r2SCAN+rVV10 predicts that Sb2AsS2 (space group C2/m) has a gap slope with pressure of -102 meV/GPa, a calculated gap slope with log volume of 3.18 eV, a calculated least direct gap slope with log volume of 2.97 eV and a hydrostatic bulk modulus of 31.1 GPa. r2SCAN+U predicts that SrNiF6 (space group R-3m) has a gap slope with pressure of -8.0 meV/GPa, a calculated gap slope with log volume of 0.53 eV, a calculated least direct gap slope with log volume of 0.53 eV and a hydrostatic bulk modulus of 65.7 GPa. DFT-r2SCAN gives Sr2YBiO6 (space group P21/c) a gap slope with pressure of 48.0 meV/GPa, a calculated gap slope with log volume of -6.24 eV, a calculated least direct gap slope with log volume of -6.88 eV and a hydrostatic bulk modulus of 130 GPa. DFT-r2SCAN predicts that rock salt InN (space group Fm-3m) has a gap slope with pressure of 39.9 meV/GPa, a calculated gap slope with log volume of -7.42 eV, a calculated least direct gap slope with log volume of -9.88 eV and a hydrostatic bulk modulus of 186 GPa. Measurements on it find a bulk modulus of 170 GPa (rocksalt). Measurements on InN (wurtzite, P63mc) find a pressure slope of the gap of 30 meV/GPa. DFT-r2SCAN gives Zn2P4O12·8H2O (space group P-1) a gap slope with pressure of 32.8 meV/GPa, a calculated gap slope with log volume of -1.21 eV, a calculated least direct gap slope with log volume of -1.20 eV and a hydrostatic bulk modulus of 36.7 GPa. DFT-r2SCAN gives ErO(OH) (space group P21/m) (remark: 4f levels left out) a gap slope with pressure of 27.6 meV/GPa, a calculated gap slope with log volume of -3.48 eV, a calculated least direct gap slope with log volume of -3.52 eV and a hydrostatic bulk modulus of 126 GPa. DFT-r2SCAN predicts that RbScCr2O8 (space group C2/m) has a gap slope with pressure of 49.1 meV/GPa, a calculated gap slope with log volume of -0.96 eV, a calculated least direct gap slope with log volume of -1.16 eV and a hydrostatic bulk modulus of 19.6 GPa. r2SCAN+rVV10 predicts that K2TcBr2Cl4 (space group C2/m) has a gap slope with pressure of -97.4 meV/GPa, a calculated gap slope with log volume of 1.79 eV, a calculated least direct gap slope with log volume of 1.44 eV, a log moment slope with log volume of 0.10 and a hydrostatic bulk modulus of 18.4 GPa. DFT-r2SCAN gives tetragonal SiS2 a gap slope with pressure of -162 meV/GPa, a calculated gap slope with log volume of 4.62 eV and a hydrostatic bulk modulus of 28.6 GPa. DFT-r2SCAN gives 3R beta-CuSCN (space group R3m) a gap slope with pressure of -71.7 meV/GPa, a calculated gap slope with log volume of 3.22 eV, a calculated least direct gap slope with log volume of -2.37 eV and a hydrostatic bulk modulus of 44.9 GPa. DFT-r2SCAN predicts that Cs2Na2IrO4 (space group C2/m) has a gap slope with pressure of -5.7 meV/GPa, a calculated gap slope with log volume of 0.28 eV, a calculated least direct gap slope with log volume of 0.36 eV, a log moment slope with log volume of 0.07 and a hydrostatic bulk modulus of 48.0 GPa. DFT-r2SCAN gives Na2ZnGeS4 (space group I-4) a gap slope with pressure of 41.4 meV/GPa, a calculated gap slope with log volume of -1.30 eV, a calculated least direct gap slope with log volume of -1.30 eV and a hydrostatic bulk modulus of 31.3 GPa.